Computed values

1. reaction Hf(CH3O)(MeCp)* → Hf(CH3O)* + (MeCp)* on Si-terminated HfSi(210) (axes b < c < a): optB88-vdW//rev-vdW-DF2 (remark: this method puts whole depositions too far uphill) reaction energy for separately adsorbed reactants and products 1.53 eV